Ni8Pd (space group I4/mmm), (211) surface by r²SCAN -> electron work function 4.45 eV
Ti2BC (112) surface (space group C2/m, #12) by r²SCAN -> electron work function 4.11 eV
Ta3Fe3BiSb2 (space group P3m1), (11-20) surface, no spin by GGA-PBEsol -> electron work function 4.28 eV
InFe16Ti4Hf3 (100) surface (space group P-43m, #215) by r²SCAN -> electron work function 4.00 eV
BeCo2Fe3 (102) surface (space group P4/mmm, #123) by r²SCAN -> electron work function 4.56 eV
CdLi2Ge (110) surface (space group F-43m, #216) by r2SCAN+D4 -> electron work function 2.07 eV
half-Heusler CuMgSb (110) surface by r²SCAN -> electron work function 3.92 eV
CoLa3C3 (103) surface (space group P4/mmm, #123), treated as non-magnetic by GGA-PBEsol -> electron work function 2.58 eV
Cr4SrN4 (110) surface (space group I4/m, #87) by r²SCAN -> electron work function 1.37 eV
CsCl-type MnV (211) surface by r²SCAN -> electron work function 3.93 eV
V2Os2H3 (space group Pbam), (100) surface by r²SCAN -> electron work function 4.84 eV
Zr3O (11-20) surface (space group R-3c, #167) by r²SCAN -> electron work function 3.63 eV
C14 Fe2Hf (21-30) surface by r²SCAN -> electron work function 3.90 eV
Cr4LiSe5 (310) surface (space group I4/m, #87) by r2SCAN+rVV10 -> electron work function 4.36 eV
Ga3Mn2 (103) surface (space group P4/mmm, #123) by r²SCAN -> electron work function 4.56 eV
RhPt5Ca6F24 (20-1) surface (space group P-1, #2) by r²SCAN -> electron work function 5.18 eV
AlMnTa (110) surface (space group Cmcm, #63) by r²SCAN -> electron work function 4.55 eV
Mn4Ge (100) surface (space group I4/m, #87) by r²SCAN -> electron work function 3.56 eV
RhCo2 (10-12) surface (space group P63/mmc, #194) by r²SCAN -> electron work function 4.38 eV
La2ScSi (space group I4/mmm), (001) surface by r²SCAN -> electron work function 2.51 eV
BaCo2N2 (space group I4/mcm), (001) surface by r²SCAN -> electron work function 1.52 eV
Re2ScC2 (0001) surface (space group P-3m1, #164) by r²SCAN -> electron work function 3.19 eV
Mn3Ni4Ge (space group P4/mmm), (101) surface by r²SCAN -> electron work function 4.16 eV
Ca2NiCoN2 (space group P42/mnm), (101) surface by GGA-PBEsol -> electron work function 2.97 eV